First-principles data

compound, functional, remark, result
"glassy titanium bismuth germanium oxide (Bi/(Ti+Bi+Ge) = 0.45, Ge/(Ti+Bi+Ge) = 0.05)", r2SCAN+rVV10, a learned potential made the glass; this method failed its lab check; its conductivities tend to be low, Allen–Feldman thermal conductivity κAF at T = 100 K 0.345 W/mK; Allen–Feldman thermal conductivity κAF at T = 150 K 0.490 W/mK; Allen–Feldman thermal conductivity κAF at T = 200 K 0.600 W/mK; Allen–Feldman thermal conductivity κAF at T = 250 K 0.678 W/mK; Allen–Feldman thermal conductivity κAF at T = 400 K 0.806 W/mK; Allen–Feldman thermal conductivity κAF at T = 500 K 0.845 W/mK
"glassy Ga–As–Te (6 at.% Ga, 36 at.% As and 58 at.% Te)", r2SCAN+rVV10, a learned potential made the glass; this method failed its lab check; its conductivities tend to be low, Allen–Feldman thermal conductivity κAF at T = 100 K 0.131 W/mK; Allen–Feldman thermal conductivity κAF at T = 150 K 0.136 W/mK; Allen–Feldman thermal conductivity κAF at T = 200 K 0.138 W/mK; Allen–Feldman thermal conductivity κAF at T = 250 K 0.139 W/mK; Allen–Feldman thermal conductivity κAF at T = 400 K 0.140 W/mK; Allen–Feldman thermal conductivity κAF at T = 500 K 0.140 W/mK
amorphous Al46La24B16Si14 oxide, r2SCAN+rVV10, a learned potential made the glass; this method failed its lab check; its conductivities tend to be low, Allen–Feldman thermal conductivity κAF at T = 100 K 0.390 W/mK; Allen–Feldman thermal conductivity κAF at T = 150 K 0.549 W/mK; Allen–Feldman thermal conductivity κAF at T = 200 K 0.663 W/mK; Allen–Feldman thermal conductivity κAF at T = 250 K 0.744 W/mK; Allen–Feldman thermal conductivity κAF at T = 400 K 0.878 W/mK; Allen–Feldman thermal conductivity κAF at T = 500 K 0.922 W/mK
"glassy Ga–Ge–S (16 at.% Ga, 50 at.% Ge and 34 at.% S)", r2SCAN+rVV10, a learned potential made the glass; this method failed its lab check; its conductivities tend to be low, Allen–Feldman thermal conductivity κAF at T = 100 K 0.259 W/mK; Allen–Feldman thermal conductivity κAF at T = 150 K 0.291 W/mK; Allen–Feldman thermal conductivity κAF at T = 200 K 0.306 W/mK; Allen–Feldman thermal conductivity κAF at T = 250 K 0.314 W/mK; Allen–Feldman thermal conductivity κAF at T = 400 K 0.324 W/mK; Allen–Feldman thermal conductivity κAF at T = 500 K 0.326 W/mK
"glassy Ge–Te–S (19 at.% Ge, 72 at.% Te and 9 at.% S)", r2SCAN+rVV10, a learned potential made the glass; this method failed its lab check; its conductivities tend to be low, Allen–Feldman thermal conductivity κAF at T = 100 K 0.117 W/mK; Allen–Feldman thermal conductivity κAF at T = 150 K 0.121 W/mK; Allen–Feldman thermal conductivity κAF at T = 200 K 0.122 W/mK; Allen–Feldman thermal conductivity κAF at T = 250 K 0.123 W/mK; Allen–Feldman thermal conductivity κAF at T = 400 K 0.124 W/mK; Allen–Feldman thermal conductivity κAF at T = 500 K 0.124 W/mK
"glassy Ga–As–Sb–Se (14 at.% Ga, 24 at.% As, 14 at.% Sb and 48 at.% Se)", r2SCAN+rVV10, a learned potential made the glass; this method failed its lab check; its conductivities tend to be low, Allen–Feldman thermal conductivity κAF at T = 100 K 0.150 W/mK; Allen–Feldman thermal conductivity κAF at T = 150 K 0.160 W/mK; Allen–Feldman thermal conductivity κAF at T = 200 K 0.164 W/mK; Allen–Feldman thermal conductivity κAF at T = 250 K 0.167 W/mK; Allen–Feldman thermal conductivity κAF at T = 400 K 0.169 W/mK; Allen–Feldman thermal conductivity κAF at T = 500 K 0.170 W/mK
"glassy As–Sb–Se–S (20 at.% As, 22 at.% Sb, 26 at.% Se and 32 at.% S)", r2SCAN+rVV10, a learned potential made the glass; this method failed its lab check; its conductivities tend to be low, Allen–Feldman thermal conductivity κAF at T = 600 K 0.174 W/mK
glassy Ge–S (49 at.% Ge and 51 at.% S), r2SCAN+rVV10, a learned potential made the glass; this method failed its lab check; its conductivities tend to be low, Allen–Feldman thermal conductivity κAF at T = 600 K 0.279 W/mK
"glassy In–Ge–Se (12 at.% In, 16 at.% Ge and 72 at.% Se)", r2SCAN+rVV10, a learned potential made the glass; this method failed its lab check; its conductivities tend to be low, Allen–Feldman thermal conductivity κAF at T = 600 K 0.143 W/mK
glassy Sn-Zn-O (cation ratio Sn:Zn = 67:33), r2SCAN+rVV10, a learned potential made the glass; this method failed its lab check; its conductivities tend to be low, Allen–Feldman thermal conductivity κAF at T = 100 K 0.439 W/mK; Allen–Feldman thermal conductivity κAF at T = 150 K 0.580 W/mK; Allen–Feldman thermal conductivity κAF at T = 200 K 0.677 W/mK; Allen–Feldman thermal conductivity κAF at T = 250 K 0.744 W/mK; Allen–Feldman thermal conductivity κAF at T = 400 K 0.850 W/mK; Allen–Feldman thermal conductivity κAF at T = 500 K 0.882 W/mK
"glassy silicon lithium boron oxide (Li/(Si+Li+B) = 0.12, B/(Si+Li+B) = 0.07)", r2SCAN+rVV10, a learned potential made the glass; this method failed its lab check; its conductivities tend to be low, Allen–Feldman thermal conductivity κAF at T = 100 K 0.460 W/mK; Allen–Feldman thermal conductivity κAF at T = 150 K 0.642 W/mK; Allen–Feldman thermal conductivity κAF at T = 200 K 0.771 W/mK; Allen–Feldman thermal conductivity κAF at T = 250 K 0.865 W/mK; Allen–Feldman thermal conductivity κAF at T = 400 K 1.03 W/mK; Allen–Feldman thermal conductivity κAF at T = 500 K 1.10 W/mK
"glassy SiAlON (39.8 at.% Si, 2.1 at.% Al, 8.7 at.% O and 49.4 at.% N)", r2SCAN+rVV10, a learned potential made the glass; this method failed its lab check; its conductivities tend to be low, Allen–Feldman thermal conductivity κAF at T = 100 K 0.491 W/mK; Allen–Feldman thermal conductivity κAF at T = 150 K 0.802 W/mK; Allen–Feldman thermal conductivity κAF at T = 200 K 1.04 W/mK; Allen–Feldman thermal conductivity κAF at T = 250 K 1.23 W/mK; Allen–Feldman thermal conductivity κAF at T = 400 K 1.55 W/mK; Allen–Feldman thermal conductivity κAF at T = 500 K 1.66 W/mK
"glassy Ge–Te–Se (34 at.% Ge, 20 at.% Te and 46 at.% Se)", r2SCAN+rVV10, a learned potential made the glass; this method failed its lab check; its conductivities tend to be low, Allen–Feldman thermal conductivity κAF at T = 600 K 0.142 W/mK
glassy bismuth tellurium oxide (Te/(Bi+Te) = 0.45), r2SCAN+rVV10, a learned potential made the glass; this method failed its lab check; its conductivities tend to be low, Allen–Feldman thermal conductivity κAF at T = 600 K 0.540 W/mK
"glassy germanium indium tin zinc oxide (In/(Ge+In+Sn+Zn) = 0.29, Sn/(Ge+In+Sn+Zn) = 0.29, Zn/(Ge+In+Sn+Zn) = 0.12)", r2SCAN+rVV10, a learned potential made the glass; this method failed its lab check; its conductivities tend to be low, Allen–Feldman thermal conductivity κAF at T = 100 K 0.410 W/mK; Allen–Feldman thermal conductivity κAF at T = 150 K 0.532 W/mK; Allen–Feldman thermal conductivity κAF at T = 200 K 0.612 W/mK; Allen–Feldman thermal conductivity κAF at T = 250 K 0.668 W/mK; Allen–Feldman thermal conductivity κAF at T = 400 K 0.757 W/mK; Allen–Feldman thermal conductivity κAF at T = 500 K 0.784 W/mK
glassy PO (atomic ratio P:O = 28.6:71.4), r2SCAN+rVV10, a learned potential made the glass; this method failed its lab check; its conductivities tend to be low, Allen–Feldman thermal conductivity κAF at T = 100 K 0.283 W/mK; Allen–Feldman thermal conductivity κAF at T = 150 K 0.383 W/mK; Allen–Feldman thermal conductivity κAF at T = 200 K 0.460 W/mK; Allen–Feldman thermal conductivity κAF at T = 250 K 0.518 W/mK; Allen–Feldman thermal conductivity κAF at T = 400 K 0.631 W/mK; Allen–Feldman thermal conductivity κAF at T = 500 K 0.675 W/mK
"glassy hafnium aluminum zirconium oxide (Al/(Hf+Al+Zr) = 0.29, Zr/(Hf+Al+Zr) = 0.07)", r2SCAN+rVV10, a learned potential made the glass; this method failed its lab check; its conductivities tend to be low, Allen–Feldman thermal conductivity κAF at T = 600 K 1.05 W/mK
"glassy Sb–Te–Se–S (13 at.% Sb, 37 at.% Te, 23 at.% Se and 27 at.% S)", r2SCAN+rVV10, a learned potential made the glass; this method failed its lab check; its conductivities tend to be low, Allen–Feldman thermal conductivity κAF at T = 600 K 0.145 W/mK
amorphous As25Se54Te21, r2SCAN+rVV10, a learned potential made the glass; this method failed its lab check; its conductivities tend to be low, Allen–Feldman thermal conductivity κAF at T = 600 K 0.147 W/mK
"glassy HfSiON (33.8 at.% Hf, 4.6 at.% Si, 30.8 at.% O and 30.8 at.% N)", r2SCAN+rVV10, a learned potential made the glass; this method failed its lab check; its conductivities tend to be low, Allen–Feldman thermal conductivity κAF at T = 600 K 0.933 W/mK
glassy hafnium lanthanum oxide (La/(Hf+La) = 0.08), r2SCAN+rVV10, a learned potential made the glass; this method failed its lab check; its conductivities tend to be low, Allen–Feldman thermal conductivity κAF at T = 600 K 1.00 W/mK
"glassy Ge–As–Te (5 at.% Ge, 21 at.% As and 74 at.% Te)", r2SCAN+rVV10, a learned potential made the glass; this method failed its lab check; its conductivities tend to be low, Allen–Feldman thermal conductivity κAF at T = 100 K 0.122 W/mK; Allen–Feldman thermal conductivity κAF at T = 150 K 0.126 W/mK; Allen–Feldman thermal conductivity κAF at T = 200 K 0.127 W/mK; Allen–Feldman thermal conductivity κAF at T = 250 K 0.128 W/mK; Allen–Feldman thermal conductivity κAF at T = 400 K 0.129 W/mK; Allen–Feldman thermal conductivity κAF at T = 500 K 0.129 W/mK
"glassy SiMgON (26.4 at.% Si, 17.6 at.% Mg, 27.5 at.% O and 28.6 at.% N)", r2SCAN+rVV10, a learned potential made the glass; this method failed its lab check; its conductivities tend to be low, Allen–Feldman thermal conductivity κAF at T = 100 K 0.508 W/mK; Allen–Feldman thermal conductivity κAF at T = 150 K 0.782 W/mK; Allen–Feldman thermal conductivity κAF at T = 200 K 0.981 W/mK; Allen–Feldman thermal conductivity κAF at T = 250 K 1.12 W/mK; Allen–Feldman thermal conductivity κAF at T = 400 K 1.37 W/mK; Allen–Feldman thermal conductivity κAF at T = 500 K 1.45 W/mK
amorphous Ge21P6Se65S8, r2SCAN+rVV10, a learned potential made the glass; this method failed its lab check; its conductivities tend to be low, Allen–Feldman thermal conductivity κAF at T = 100 K 0.120 W/mK; Allen–Feldman thermal conductivity κAF at T = 150 K 0.128 W/mK; Allen–Feldman thermal conductivity κAF at T = 200 K 0.131 W/mK; Allen–Feldman thermal conductivity κAF at T = 250 K 0.133 W/mK; Allen–Feldman thermal conductivity κAF at T = 400 K 0.135 W/mK; Allen–Feldman thermal conductivity κAF at T = 500 K 0.135 W/mK
amorphous Zr87Y13 oxide, r2SCAN+rVV10, a learned potential made the glass; this method failed its lab check; its conductivities tend to be low, Allen–Feldman thermal conductivity κAF at T = 100 K 0.514 W/mK; Allen–Feldman thermal conductivity κAF at T = 150 K 0.733 W/mK; Allen–Feldman thermal conductivity κAF at T = 200 K 0.887 W/mK; Allen–Feldman thermal conductivity κAF at T = 250 K 0.993 W/mK; Allen–Feldman thermal conductivity κAF at T = 400 K 1.16 W/mK; Allen–Feldman thermal conductivity κAF at T = 500 K 1.20 W/mK
"glassy tin germanium indium zinc oxide (Ge/(Sn+Ge+In+Zn) = 0.2, In/(Sn+Ge+In+Zn) = 0.16, Zn/(Sn+Ge+In+Zn) = 0.16)", r2SCAN+rVV10, a learned potential made the glass; this method failed its lab check; its conductivities tend to be low, Allen–Feldman thermal conductivity κAF at T = 100 K 0.421 W/mK; Allen–Feldman thermal conductivity κAF at T = 150 K 0.561 W/mK; Allen–Feldman thermal conductivity κAF at T = 200 K 0.657 W/mK; Allen–Feldman thermal conductivity κAF at T = 250 K 0.725 W/mK; Allen–Feldman thermal conductivity κAF at T = 400 K 0.832 W/mK; Allen–Feldman thermal conductivity κAF at T = 500 K 0.864 W/mK
glassy Sb–Te (39 at.% Sb and 61 at.% Te), r2SCAN+rVV10, a learned potential made the glass; this method failed its lab check; its conductivities tend to be low, Allen–Feldman thermal conductivity κAF at T = 100 K 0.151 W/mK; Allen–Feldman thermal conductivity κAF at T = 150 K 0.157 W/mK; Allen–Feldman thermal conductivity κAF at T = 200 K 0.160 W/mK; Allen–Feldman thermal conductivity κAF at T = 250 K 0.161 W/mK; Allen–Feldman thermal conductivity κAF at T = 400 K 0.162 W/mK; Allen–Feldman thermal conductivity κAF at T = 500 K 0.162 W/mK
"glassy Ge–Sb–Te–Se (22 at.% Ge, 10 at.% Sb, 29 at.% Te and 39 at.% Se)", r2SCAN+rVV10, a learned potential made the glass; this method failed its lab check; its conductivities tend to be low, Allen–Feldman thermal conductivity κAF at T = 600 K 0.133 W/mK
"glassy hafnium silicon aluminum oxide (Si/(Hf+Si+Al) = 0.21, Al/(Hf+Si+Al) = 0.19)", r2SCAN+rVV10, a learned potential made the glass; this method failed its lab check; its conductivities tend to be low, Allen–Feldman thermal conductivity κAF at T = 100 K 0.347 W/mK; Allen–Feldman thermal conductivity κAF at T = 150 K 0.483 W/mK; Allen–Feldman thermal conductivity κAF at T = 200 K 0.588 W/mK; Allen–Feldman thermal conductivity κAF at T = 250 K 0.667 W/mK; Allen–Feldman thermal conductivity κAF at T = 400 K 0.802 W/mK; Allen–Feldman thermal conductivity κAF at T = 500 K 0.847 W/mK
"glassy C:H (49 at.% H, ρ = 1.536 g/cm³)", r2SCAN+rVV10, a learned potential made the glass; this method failed its lab check; its conductivities tend to be low, Allen–Feldman thermal conductivity κAF at T = 100 K 0.318 W/mK; Allen–Feldman thermal conductivity κAF at T = 150 K 0.446 W/mK; Allen–Feldman thermal conductivity κAF at T = 200 K 0.545 W/mK; Allen–Feldman thermal conductivity κAF at T = 250 K 0.625 W/mK; Allen–Feldman thermal conductivity κAF at T = 400 K 0.788 W/mK; Allen–Feldman thermal conductivity κAF at T = 500 K 0.856 W/mK
"glassy Ge–As–Te–S (12 at.% Ge, 30 at.% As, 26 at.% Te and 32 at.% S)", r2SCAN+rVV10, a learned potential made the glass; this method failed its lab check; its conductivities tend to be low, Allen–Feldman thermal conductivity κAF at T = 100 K 0.128 W/mK; Allen–Feldman thermal conductivity κAF at T = 150 K 0.136 W/mK; Allen–Feldman thermal conductivity κAF at T = 200 K 0.140 W/mK; Allen–Feldman thermal conductivity κAF at T = 250 K 0.142 W/mK; Allen–Feldman thermal conductivity κAF at T = 400 K 0.144 W/mK; Allen–Feldman thermal conductivity κAF at T = 500 K 0.145 W/mK
"glassy indium tin gallium zinc oxide (Sn/(In+Sn+Ga+Zn) = 0.06, Ga/(In+Sn+Ga+Zn) = 0.05, Zn/(In+Sn+Ga+Zn) = 0.05)", r2SCAN+rVV10, a learned potential made the glass; this method failed its lab check; its conductivities tend to be low, Allen–Feldman thermal conductivity κAF at T = 100 K 0.449 W/mK; Allen–Feldman thermal conductivity κAF at T = 150 K 0.591 W/mK; Allen–Feldman thermal conductivity κAF at T = 200 K 0.689 W/mK; Allen–Feldman thermal conductivity κAF at T = 250 K 0.755 W/mK; Allen–Feldman thermal conductivity κAF at T = 400 K 0.854 W/mK; Allen–Feldman thermal conductivity κAF at T = 500 K 0.883 W/mK